First-principles data

Compound & System & Theory & Remark & Result \\
\hline
pristine (0001) facet of β-phase Si$_{3}$N$_{4}$ & C atom (in C5HF6O2; bonded to O and 2 C, and to N of the surface; one of 2 alike) of reacted hexafluoroacetylacetone (enol) (split into C5HF6O2 (on N and Si) and H (on N)), at a coverage of 0.67/nm² & PBEsol ΔSCF on r²SCAN+rVV10 geometries & its lab check passed, but had no case like this; the surface is metastable, as it has a lower form; other products may be lower & C 1s core-level binding energy (CLBE, from the surface's pre-adsorption vacuum level, aligned to one measured peak) 293.70 eV \\
a-InGaZnO (In:Ga:Zn = 1:4:1) & O atom (bonded to 1 In, 1 Ga and 2 Zn at 1.96 to 2.17 Å), quenched, defect-free, sample ID 7 & HSE06 on r²SCAN geometries & such values missed their lab check; a learned potential made the glass & oxygen-17 quadrupolar coupling C_Q 2.36 MHz \\